First-principles data

With scalar-relativistic MP2, we obtain for a two-atom system of uncharged Ti and Pt in free space (lowest potential curve found, separated-atom asymptote set to zero) (remark: not checked against measurements) a V(r = 0.8 Å) of 396.8 eV and a V(r = 0.9 Å) of 233.0 eV.
Calculations on a two-atom system of uncharged Cl and Cd in free space (lowest potential curve found, separated-atom asymptote set to zero) with scalar-relativistic Hartree-Fock (remark: not checked against measurements; the basis may hold a barely bound electron too tightly) yield a V(r = 0.45 Å) of 2005.6 eV.
Calculations on a two-atom system of uncharged Na and Ni in free space (lowest potential curve found, separated-atom asymptote set to zero) with scalar-relativistic r²SCAN (remark: not checked against measurements) yield a V(r = 0.45 Å) of 822.4 eV, a V(r = 0.5 Å) of 599.0 eV, a V(r = 0.6 Å) of 339.9 eV, a V(r = 0.7 Å) of 206.0 eV, a V(r = 0.8 Å) of 127.4 eV and a V(r = 0.9 Å) of 77.91 eV.
With scalar-relativistic r²SCAN, we obtain for a two-atom system of uncharged Be and Fe in free space (lowest potential curve found, separated-atom asymptote set to zero) (remark: not checked against measurements) a V(r = 0.35 Å) of 617.9 eV, a V(r = 0.4 Å) of 437.8 eV, a V(r = 0.45 Å) of 320.6 eV, a V(r = 0.5 Å) of 239.8 eV, a V(r = 0.6 Å) of 136.4 eV and a V(r = 0.7 Å) of 77.41 eV.
Calculations on an isolated pair of neutral Li and Sr atoms (lowest electronic state found, relative to the separate atoms) with scalar-relativistic MP2 (remark: not checked against measurements) yield a V(r = 0.35 Å) of 734.7 eV, a V(r = 0.4 Å) of 538.6 eV, a V(r = 0.45 Å) of 398.7 eV, a V(r = 0.5 Å) of 299.2 eV, a V(r = 0.6 Å) of 177.8 eV and a V(r = 0.7 Å) of 113.5 eV.
With scalar-relativistic LDA, we obtain for a system of two uncharged Al atoms in free space (lowest potential curve found, separated-atom asymptote set to zero) (remark: not checked against measurements) a V(r = 0.1 Å) of 12473.7 eV, a V(r = 0.125 Å) of 8754.9 eV, a V(r = 0.15 Å) of 6459.3 eV, a V(r = 0.2 Å) of 3817.6 eV, a V(r = 0.25 Å) of 2404.6 eV and a V(r = 0.3 Å) of 1595.0 eV.
With scalar-relativistic r²SCAN, we obtain for a two-atom system of uncharged H and Ba in free space (lowest potential curve found, separated-atom asymptote set to zero) (remark: not checked against measurements) a V(r = 0.05 Å) of 10381.8 eV, a V(r = 0.07 Å) of 6478.7 eV, a V(r = 0.1 Å) of 3761.2 eV, a V(r = 0.125 Å) of 2612.4 eV, a V(r = 0.15 Å) of 1919.9 eV and a V(r = 0.2 Å) of 1153.5 eV.
Calculations on an isolated pair of neutral V and Ga atoms (lowest electronic state found, relative to the separate atoms) with scalar-relativistic Hartree-Fock (remark: not checked against measurements) yield a V(r = 1.2 Å) of 43.51 eV, a V(r = 1.3 Å) of 29.54 eV, a V(r = 1.4 Å) of 20.20 eV, a V(r = 1.5 Å) of 13.87 eV, a V(r = 1.6 Å) of 9.596 eV and a V(r = 1.8 Å) of 4.575 eV.